DFT results

| Crystal | Space group | System | Theory | Remark | Result |
|---|---|---|---|---|---|
| orthorhombic pentatantalum trisilicide (Ta$_5$Si$_3$) | Fmmm | Pt$_\text{Ta}$ center (site 1 of 3), 1 in 20 | DFT (r2SCAN) | - | ΔE$_{sub}$ 0.76 eV |
| monoclinic Cu$_3$Pd$_5$Sn$_3$ | Cm | - | hybrid DFT (HSE06) | - | theoretical E$_{gap}$ 0.00 eV |
| orthorhombic VNiSi | Pnma | (010) slab, 3.5 Å film | DFT-PBEsol | - | specific surface energy 2.67 J/m2 |
| cubic LiTiFePt | F$\bar{4}$3m | - | DFT (LDA) | doubtful: it includes the strain energy of another functional's geometry | formation energy from the elements -0.42 eV/atom |
| MoSTe | - | W$_\text{Mo}$ center (8-fold site) in a sheet, 1 in 12 | hybrid DFT (HSE06) | - | EA 3.89 eV |
| cubic MgZrCo$_2$ | Fm$\bar{3}$m | (110) slab, 4.3 Å film | r²SCAN+rVV10 | - | electronic density of states near the Fermi level (within about 0.2 eV) 0.910 states/eV per atom |
| monoclinic Ti$_5$AlSb$_2$ | C2/c | neutral V$_\text{Al}$ center, 32-atom cell, from the pure elements | vdW-DF-cx | doubtful: it includes the strain energy of another functional's geometry | E$_{form}$ 3.35 eV |
| monoclinic ordered CdS$_{0.2}$Se$_{0.2}$Te$_{0.6}$ | Cm | (010) slab, 6.7 Å film | HISS | - | theoretical E$_{gap}$ 2.65 eV |
| SiBiTe3 | R-3 | - | DFT (r2SCAN) | doubtful: it includes the strain energy of another functional's geometry | formation energy from the elements -0.23 eV/atom |
| rhombohedral Mg$_3$Zr$_2$ | R$\bar{3}$m | Hf$_\text{Zr}$ center, 1 in 14 | DFT (r2SCAN) | - | ΔE$_{sub}$ 0.01 eV |
| Ge6Si5C3 | Cm | P substituting for C (next to 4 Ge), 1 in 6 | hybrid DFT (HSE06) | - | electronic density of states near the Fermi level (within about 0.4 eV) 0.104 states/eV per atom |
| tetragonal MgLa$_2$Zn$_4$Si$_3$ | P$\bar{4}$m2 | Ni$_\text{Zn}$ center (site 3 of 3), 25% Ni | r²SCAN+SOC | - | electronic density of states near the Fermi level (within about 0.4 eV) 0.343 states/eV per atom |
| tetragonal RuIr$_4$Co$_3$ | P4/mmm | - | PET-OMat-S (machine-learned potential) | - | G$_{VRH}$ 166.0 GPa; E$_{VRH}$ 408.0 GPa; C$_{11}$ 504.8 GPa; C$_{12}$ 81.39 GPa; C$_{13}$ 172.8 GPa; C$_{33}$ 393.4 GPa |
| tetragonal Fe$_2$Co | I4/mmm | Ni$_\text{Co}$ center, 1 in 9 | DFT-PBEsol | - | electronic density of states near the Fermi level (within about 0.4 eV) 0.757 states/eV per atom; spin polarization near the Fermi level -37.63 %; total spin magnetic moment of the cell 61.11 μ_B; maximum local spin moment 2.622 μ_B |
| monoclinic CoPdAs$_6$ | C2/m | P$_\text{As}$ center (site 3 of 4), 1 in 24 | hybrid DFT (HSE06) | - | ΔE$_{sub}$ 0.01 eV |
| La3IrSn3Ge2 | P-62m | - | DFT-PBEsol | - | cell volume per atom 24.3 Å^3/atom |